First-principles data

Within r2SCAN+rVV10, the etch step (*O)3Si(OSi(CH3)3) + HF(g) + HF(g) → (*O)2SiF(OSi(CH3)3) + *OH + HF(g) (HF breaking the Si-O back bond, with a second HF as the proton's relay) on amorphous SiO2 with 2.1 OSiMe3 and 2.1 OH per nm² (at the Si that starts bonded to O at 1.60, O at 1.60, O at 1.66 and O at 1.66 Å, whose 1.66 Å bond breaks, 1.45 nm² cell) (remark: this method missed its lab check on barriers; one patch of a glass that a learned potential made; one site of one small amorphous model; the reference surface relaxed to a lower form) is found to have an activation barrier (from the adsorbed state) of 0.82 eV, a transition-state energy (relative to the separated reactants) of -0.17 eV and a reverse barrier (from the adsorbed products) of 1.33 eV.

An O atom (bonded to 1 Ga and 3 Zn; 3.49 Å from the defect) at interstitial H (charge +1; as a hydroxyl; nearest metals Zn at 2.4 Å, Ga at 2.7 Å, Zn at 2.8 Å, Ga at 2.8 Å and Zn at 2.9 Å) in underdense amorphous InGaZnO4 of density 5.53 g/cm³ was studied in HSE06 on r2SCAN geometries (remark: such values missed their lab check; a learned potential made the glass), where its quadrupole coupling C_Q of ¹⁷O equals 3.04 MHz.

Within r2SCAN with half a core hole, an O atom (neighbours Ga at 1.83 Å (which has 4 O), Ga at 1.87 Å (5 O), Zn at 1.98 Å (4 O)) in a-Ga-Zn-O (cation ratio Ga:Zn = 2:1) (pristine, quenched model 3, 1 eV broadening, energies calibrated against the measured ZnO peak) (remark: such values missed their lab check; a learned potential made the glass) is found to have an onset of the O K-edge absorption (where the cross-section reaches 0.25 Mb) of 532.89 eV, a centroid of the O K-edge absorption (over 528 to 548 eV) of 539.22 eV, a peak energy of the O K-edge absorption (1st of 3 peaks) of 535.0 eV, a peak energy of the O K-edge absorption (2nd of 3 peaks) of 538.1 eV and a peak energy of the O K-edge absorption (3rd of 3 peaks) of 544.9 eV.

Within r2SCAN+rVV10, the band of the symmetric Si-C stretch of CH3 bonded to Si (mixed with the Al-O stretch of O bonded to three Al and Si; one mode per cell) at the reacting site after the step SiMe3Cl → SiMe3* + Cl* on bare (0001) surface of α-Al2O3 (1.4 nm² supercell) (remark: such values missed their lab check in r2SCAN+rVV10; other bonds also changed, which the equation doesn't show; the product may have lower forms; less sure, as it couples to atoms that were held) is found to have a harmonic wavenumber of 639 cm-1.

Within r2SCAN + T-matrix and Boltzmann transport, H replacing N (HN) in β-silicon nitride (space group P63/m) (Wyckoff 2c N site on the threefold axis, charge state -2, H displaced off the site like an interstitial next to a vacancy, without free-carrier scattering, defect density 1×10^20 cm^-3, averaged over directions) (remark: this method missed its lab check on dopants that give free carriers; the defect's scattering is probably a little low; this method makes the pure crystal's conductivity far too high) is found to have a lattice thermal conductivity at 300 K (free paths limited by boundaries to 20 nm) of 17.2 W/(m K), a lattice thermal conductivity at 300 K (free paths limited by boundaries to 100 nm) of 33.8 W/(m K) and a lattice thermal conductivity at 300 K (free paths limited by boundaries to 1000 nm) of 62.2 W/(m K).

One impact of a neutral 25 eV Ar atom on aminated monoclinic HfO2(001), with 3.8 bridging NH2 and 3.8 bridging OH per nm², after adding 3.8 HF per nm² (normal incidence, impact parameters 0.12 Å to F (0.3 Å above the surface) and 1.94 Å to Hf (0.8 Å below), slab at 0 K, depth measured from the topmost host atom, positive inward) was studied in r2SCAN molecular dynamics (remark: the total energy wasn't well conserved; one trajectory, not a mean), where its kinetic energy of the slab (at 292 fs) equals 7.66 eV and its kinetic energy of the slab (at 373 fs) equals 6.60 eV.

A Si vacancy defect complexed with Sn replacing Ge (VSi–SnGe) in zincblende Si0.5Ge0.5 (an ordered alloy, charge 0, spin 1, about C3v symmetry, nucleus: Si with 4 Ge at 2.40 Å, 6.09 Å from the atom with the most spin, mean of 6 alike) was studied in r2SCAN on HSE06 geometries (remark: the ground state is unsure; probably depends on the cell's size; the isotropic part lacks core polarization), where its isotropic ²⁹Si hyperfine coupling a equals -3.50 MHz and its axial ²⁹Si hyperfine coupling b (A∥ = a + 2b) equals -0.93 MHz.

CuAl2 (copper dialuminide) (space group I4/mcm) (C16-type, [100] tensile loading, transverse and shear stresses relaxed) was studied in r2SCAN meta-GGA, where its stiffness of the softest long-wavelength acoustic wave (at 8.8% tensile strain) equals 1.8 GPa.

Within PBE0-D3(BJ)/SMD//B3LYP-D4, the aqueous cleavage of the Si-Si bond of Si(OH)3-SiH2PH2 (a cluster model of phosphorus-doped silicon) by F⁻ (extra explicit waters: 3, etchant: 1 M, mechanism: associative, path: alternative to the lowest found) (remark: this method missed its lab check) is found to have a Gibbs energy barrier at 25 °C (largest rise from the reactants or any minimum reached first) of 48.9 kJ/mol.

A Zn atom (with a share of the trapped electrons; neighbours O at 1.95, 1.98 and 2.02 Å; nearest metal In at 2.63 Å; 2.2 Å from the defect) at an O vacancy holding one H (charge -1; as H on metal; the missing O was bonded to 1 In, 1 Ga and 1 Zn; nearest metals Ga at 1.7 Å, In at 2.0 Å, Zn at 2.2 Å, Ga at 3.2 Å and Ga at 3.7 Å) in amorphous In-Ga-Zn oxide (In:Ga:Zn = 1:4:1) was studied in r2SCAN meta-GGA (remark: such values missed their lab check; a learned potential made the glass; metals trap two of the electrons, and in HSE06 such forms are almost never as stable as charge +1; the sign means little, as η is near 1), where its quadrupole coupling C_Q of ⁶⁷Zn equals 25.0 MHz and its field-gradient asymmetry η equals 0.93.

Within r2SCAN+rVV10 on r2SCAN geometries, one impact of a neutral 25 eV O atom on bare Ru(0001) slab (at normal incidence, aiming point 0.1 Å from the highest Ru atom, line of incidence 0.10 Å from surface Ru and 1.48 Å from Ru at a depth of 2.0 Å, substrate at 0 K, when the force on the projectile peaks) (remark: not checked against measurements; the pseudopotentials make the closest collision's repulsion too high; one trajectory, not a mean) is found to have a potential energy (relative to the slab at rest and the projectile far away) of 21.77 eV.

The reaction Si-O + CH3OH → Si-OCH3 + H-O of one molecule with one Si-O bond in silicon oxycarbide (amorphous, 9 at% C, 0 at% H, model formula Si42C10O64) (breaking one 1.67 Å bond, chosen for its low saddle-point energy, between an attacked Si with 4 O ligands and a leaving O linking 2 Si at an angle of 133°) was studied in r2SCAN+rVV10 (remark: barely checked against measurements; the glass is a bond-switching model; other bonds change too; probably about 0.2 eV too low, to judge by coupled cluster on molecules; includes the molecule's move from another atom, where it may react more easily), where its activation barrier (from the molecule's lowest state beside the bond) equals 0.53 eV.